{"compound": "bare NiSi(010), in the setting Pnma, whose b is the shortest axis", "system": "Cl atom (bonded to Si of the surface; one of 2 alike) of reacted Si2Cl6 (split into Cl4Si2 (on Ni and Si) and 2 × Cl (on Si)), coverage 0.89 per nm²", "method": "r2SCAN ΔSCF on r2SCAN+rVV10 geometries", "remark": "its lab check passed, but had no case like this; the thin slab distorts; the surface is metastable, as it has a lower form; other products may be lower", "Fermi-referenced Cl 2p3/2 XPS binding energy calibrated to a single measured peak [eV]": 198.59}
{"compound": "(0001) face of beta-Si3N4 bearing 6.0 NH2 and 6.0 NH species per square nanometre", "system": "surface N atom (bonded to 2 H and Si, and to Cl of the adsorbate; level with the adsorbate-free surface's top heavy atom) beside intact adsorbed ClF3, adsorption density 0.67 nm⁻²", "method": "PBEsol ΔSCF on r2SCAN+rVV10 geometries", "remark": "its lab check passed, but had no case like this; at best metastable, as a reacted form is lower", "N 1s BE (vs. E_vac of the adsorbate-free surface, one-point calibration to experiment) [eV]": 403.48, "N 1s BE shift from the substrate signal [eV]": 2.93}
{"compound": "Nb,N-codoped monoclinic HfO2 (P21/c) with Nb on 6.25% of cation sites and N on 3.12% of anion sites", "system": "no applied stress, one SQS realization with cell contents Hf30Nb2O62N2", "method": "r2SCAN+rVV10", "average effective coordination number of Nb": 6.3, "mean bond length around Nb [Å]": 2.054, "average effective coordination number of Hf": 6.7, "mean bond length around Hf [Å]": 2.126, "average effective coordination number of O": 3.4, "mean bond length around O [Å]": 2.123}
{"compound": "the aqueous cleavage of the Ge-Si bond of GeH2(OH)-SiH3 (a cluster model of SiGe) by F⁻", "system": "3 further explicit waters, etchant at 1 mol/L, associative path", "method": "ωB97M-V/C-PCM//B3LYP-D4", "remark": "this method missed its lab check", "G(reactant complex) − G(separated reactants) at 25 °C [kJ/mol]": 30.1, "Gibbs free energy at 25 °C of adduct intermediate Int1 referenced to the infinitely separated reactants [kJ/mol]": 35.8, "ΔG(IM2) relative to isolated reactants (bond cleaved, new group on central atom, T = 25 °C) [kJ/mol]": 124.7, "relative Gibbs energy of IM3 at 25 °C (bond broken, new group bound to the center, separated reactants = 0) [kJ/mol]": 118.5, "ΔG‡ of TS4 (H transfer) measured from the separated reactants at 25 °C [kJ/mol]": 122.6, "relative Gibbs energy of the post-reaction complex (25 °C, separated reactants as zero) [kJ/mol]": 9.8}
{"compound": "near-interfacial V_O in an amorphous HfO2/In3GaZn2O8 bilayer, both layers amorphous", "system": "site with 2 Hf, 1 In and 1 Zn neighbors in amorphous HfO2, 0.4 Å away from interface 1", "method": "TASK", "remark": "one site in one model; includes a wider rearrangement of the stack; not converged with the cell's size; a lower structure may be missing; the same calculation in HSE06 missed its lab check", "+2/0 CTL referenced to the VBM of amorphous In3GaZn2O8 [eV]": 1.30}
{"compound": "a-InGaZnO4 obtained at a quenching rate of 3 K ps⁻¹", "system": "In atom (neighbours O at 2.10, 2.17, 2.20, 2.20 and 2.48 Å; nearest metal Ga at 2.93 Å; 1.89 Å from the defect) at an O vacancy (charge +1; the missing O was bonded to 2 In and 1 Ga; nearest metals Ga at 1.7 Å, In at 1.9 Å, In at 2.4 Å, Zn at 3.2 Å and Zn at 3.3 Å)", "method": "LAK on r2SCAN geometries", "remark": "not checked against measurements; a learned potential made the glass; the isotropic part lacks core polarization; this form is never the stable one in HSE06", "Fermi contact term for ¹¹⁵In [MHz]": 962, "smallest-magnitude principal value of the ¹¹⁵In hyperfine tensor [MHz]": 900, "middle eigenvalue of the In-115 hyperfine matrix (ordered by magnitude) [MHz]": 904, "largest-magnitude principal value of the ¹¹⁵In hyperfine tensor [MHz]": 1082}
{"compound": "the aqueous cleavage of the Si-C bond of SiF3-CH3 (a cluster model of a low-k organosilicate) by H3PO4", "system": "3 further explicit waters, etchant at 1 mol/L, associative path", "method": "r2SCAN-D4/SMD//B3LYP-D4", "remark": "this method missed its lab check", "G(reactant complex) − G(separated reactants) at 25 °C [kJ/mol]": 29.7, "free energy of the Si–O bond-forming transition state TS1 relative to the isolated reactants at 25 °C [kJ/mol]": 38.7, "ΔG(INT) vs. separated reactants (adduct, 25 °C) [kJ/mol]": 35.0, "Gibbs energy of the second transition state relative to the separated reactants (Si-O forms, Si-C breaks and H transfer, 25 °C) [kJ/mol]": 140.4, "relative Gibbs energy of the post-reaction complex (25 °C, separated reactants as zero) [kJ/mol]": -52.7}
{"compound": "gas-phase abstraction Ru(CH2CHCHCH2)(PhEt) + Cl → Ru(cyclo[C(CHCH3)CHCHCHCHCH])(CH2CHCHCH2) + HCl", "system": "PhEt: ethylbenzene", "method": "ωB97M-V//ωB97X-D3(BJ)", "remark": "this method missed its lab check on transition metals' reaction enthalpies", "enthalpy of reaction at 298 K [kJ/mol]": -53.8, "reaction Gibbs free energy (T = 100 °C, p = 1 bar) [kJ/mol]": -64.4, "reaction Gibbs free energy (T = 200 °C, p = 1 bar) [kJ/mol]": -67.6, "reaction Gibbs free energy (T = 300 °C, p = 1 bar) [kJ/mol]": -71.0, "reaction Gibbs free energy (T = 400 °C, p = 1 bar) [kJ/mol]": -74.4}
{"compound": "a-SiO2 with an OH site density of 4.1 sites/nm²", "system": "tetrakis(dimethylamido)molybdenum adsorbed on a full inhibitor layer of (dimethylamino)trimethylsilane (bound by SiMe3(NMe2) + H* → SiC3H9* + C2H7N; 2.8 per nm²), less one molecule per cell,, cell footprint 1.45 nm², gas pressure set to 10 Pa", "method": "transition-state theory on rev-vdW-DF2//r2SCAN+rVV10", "remark": "not checked against measurements; one patch of a glass that a learned potential made; the slab has a lower form; with estimated vibrations", "log10(equilibrium coverage) of the molecularly adsorbed species at 250 °C, as a fraction of sites and with reactions neglected": -10.3}
{"compound": "layered hexagonal Al0.67Sc0.33N alloyed with B (2.08% of the cation sublattice), flat layers imposed", "system": "no applied stress, one SQS realization with cell contents Al31Sc16BN48", "method": "r2SCAN+rVV10", "average effective coordination number of Al": 4.4, "mean bond length around Al [Å]": 1.966, "average effective coordination number of Sc": 4.8, "mean bond length around Sc [Å]": 2.108, "average effective coordination number of B": 3.0, "mean bond length around B [Å]": 1.571}
{"compound": "wurtzite AlN co-doped with Zn (16.7% of cation sites) and Ta (8.33% of cation sites)", "system": "stress-free, one Al36Zn8Ta4N48 SQS, homogeneous ferroelectric reversal along the path through the layered-hexagonal nonpolar reference", "method": "r2SCAN+rVV10", "mean anion shift relative to the cation sublattice [Å]": 1.194, "effective charge of an anion over its travel [e]": -2.99}
{"compound": "substitutional Os on the Mo site in freestanding 2H-MoTe2 monolayer", "method": "HSE06", "remark": "a hybrid suits the metal reservoir poorly; not checked against measurements", "formation energy of the neutral defect relative to bulk hcp Os and bulk bcc Mo [eV]": 1.66}
{"compound": "N occupying the oxygen site in amorphous 1:3:2 In-Ga-Zn oxide", "system": "on a threefold O site with Ga neighbors at 1.87, 1.87 and 1.88 Å in the pristine host, Fermi energy at the conduction band edge, with respect to ½N2 and ½O2", "method": "DD-PBE0", "remark": "a learned potential made the glass; not checked against measurements, and a related check on crystals missed; a single hole may be bound too weakly; one site in one model", "formation energy at charge 0 [eV]": 4.51}
{"compound": "α-AlF3(01-12) (CN = 5 site)", "system": "ligand transfer F* + Al(CH3)3 → CH3* + AlF(CH3)2, which hands CH3 to a top Al atom (originally bonded to 5 F), A = 1.92 nm² per surface cell", "method": "ωB97M-V//r2SCAN+rVV10", "remark": "not checked against measurements", "reactant adsorption energy before reaction (negative means binding) [eV]": -1.87, "energy of reaction between the separated reactants and the separated products [eV]": 0.66}
{"compound": "the gas-phase reaction W(OMe)6 → WH(OMe)5 + HCHO", "method": "CCSD(T)//PBE0-D3(BJ)", "remark": "not checked against measurements", "H_TS − H_reactants at 298 K, single step [kJ/mol]": 238.8}
{"compound": "bare (0001)-oriented cobalt surface", "system": "ordered monolayer of the phosphonic acid C11H25O3P (R-PO(OH)2 → RPO3H* + ½ H2, R = undecyl), 4.76 × 10¹⁴ molecules/cm², 1 per cell", "method": "BEEF-vdW on rev-vdW-DF2 geometries", "remark": "this kind of calculation missed its lab check; such changes were mostly too negative", "overlayer-induced change in work function ΔW [eV]": -1.55}